With PET-MAD-S 1.6 (machine-learned potential), we obtain for LiZn2GaCd (#119) a lowest optical phonon at the zone centre (negative if imaginary) of 70.58 cm⁻¹.
With WC, we obtain for ordered MgSe0.5Te0.5 (#123) (remark: doubtful: it includes the strain energy of another functional's geometry) an energy relative to the P3m1 structure of 4.85 meV/atom.
With DFT (LDA), we obtain for CsRb3TeSe (#24) a volume of 45 Å³ per atom.
Calculations on CaPt3Al2 (P6/mmm) with DFT (r2SCAN) yield an energy of formation of -1.1 eV per atom.
With DFT-PBEsol, we obtain for HfZr2TiN4 (#47) a density of states within about 0.2 eV of the Fermi level of 0.353 states/eV per atom, a shear modulus (Hill average) of 167.9 GPa, a Young's modulus (Hill average) of 418.0 GPa, a Poisson's ratio (Hill average) of 0.244, a longitudinal speed of sound in a polycrystal of 7.578 km/s and a transverse speed of sound in a polycrystal of 4.408 km/s.
With r2SCAN+SOC, we obtain for Li2TlAsBr6 (#148) a volume of 31 Å³ per atom.
Calculations on CsLi2BiBr6 (#148) (+1% biaxial strain in the (10-10) plane) with DFT (r2SCAN) yield a lattice constant c of 26.57 Å, a density of 3.659 g/cm³, a mean distance to the nearest neighbour of 2.854 Å, a shortest distance from Br to its first shell of neighbours of 2.741 Å, a longest distance from Br to its first shell of neighbours of 2.877 Å and a strain normal to the (10-10) plane of -0.523 %.
With DFT-PBEsol, we obtain for Pt2B (#194) (remark: without LO-TO splitting) a top optical phonon of 548 cm⁻¹.